Computed values

| compound | system | method | remark | result |
|---|---|---|---|---|
| aq. reaction forming Ta(O)(OH)2(NH2) plus Ta(O)F(OH)2 from HF plus Ta(O)(OH)2(NHTa(O)(OH)2) | undissociated molecules at 1 mol/L in pure water, no explicit solvent | DLPNO-CCSD(T)/CBS//B3LYP-D4 plus ωB97M-V/SMD solvation | checked against only a few measurements; the continuum hydrates HF too weakly | change in Gibbs energy on reaction at 25 °C -72.9 kJ/mol |
| formation of Ti(OH)3(NH2) and TiF3(OH) from H2O and Ti(OH)3(NHTiF3) in aqueous solution | undissociated molecules at 1 mol/L in pure water, no explicit solvent | ωB97M-V/C-PCM//B3LYP-D4 | checked against only a few measurements | change in Gibbs energy on reaction at 25 °C -77.6 kJ/mol |
| formation of Si(OH)(CH3)2(OOH) and SiH3(OH) from Si(OH)(CH3)2(OSiH3) and H2O2 in aqueous solution | undissociated molecules at 1 mol/L in pure water, no explicit solvent | ωB97M-V/SMD//B3LYP-D4 | checked against only a few measurements | change in Gibbs energy on reaction at 25 °C 22.5 kJ/mol; Eel(products) − Eel(reactants) 25.3 kJ/mol |
| formation of H2O and Si(OH)3(OPH2) from H2O2 and Si(OH)3(PH2) in aqueous solution | undissociated molecules at 1 mol/L in pure water, no explicit solvent | LC-ωPBE-D3(BJ)/SMD//B3LYP-D4 | checked against only a few measurements | change in Gibbs energy on reaction at 25 °C -397.1 kJ/mol |
| formation of Si(NH2)3(OSiH3) and H2O from Si(NH2)3(SiH3) and H2O2 in aqueous solution | undissociated molecules at 1 mol/L in pure water, no explicit solvent | LC-ωPBE-D3(BJ)/SMD//B3LYP-D4 | checked against only a few measurements | change in Gibbs energy on reaction at 25 °C -535.6 kJ/mol |
| formation of Ge(OH)2(OOH)(GeH3) and GeH3(OH) from H2O2 and Ge(OH)2(GeH3)(OGeH3) in aqueous solution | undissociated molecules at 1 mol/L in pure water, no explicit solvent | r2SCAN-D4/SMD//B3LYP-D4 | checked against only a few measurements | change in Gibbs energy on reaction at 25 °C 6.0 kJ/mol |
| formation of SiH3(OH) and ZrF(OH)(OSiH3)2 from HF and Zr(OH)(OSiH3)3 in aqueous solution | undissociated molecules at 1 mol/L in pure water, no explicit solvent | DLPNO-CCSD(T)/CBS//B3LYP-D4 plus ωB97M-V/SMD solvation | checked against only a few measurements; the continuum hydrates HF too weakly | change in Gibbs energy on reaction at 25 °C -30.8 kJ/mol |
| formation of SiHF3 and SiF4 from HF and SiF3(SiF3) in aqueous solution | undissociated molecules at 1 mol/L in pure water, no explicit solvent | ωB97M-V/SMD//B3LYP-D4 | checked against only a few measurements; the continuum hydrates HF too weakly | change in Gibbs energy on reaction at 25 °C -167.1 kJ/mol; Eel(products) − Eel(reactants) -159.5 kJ/mol |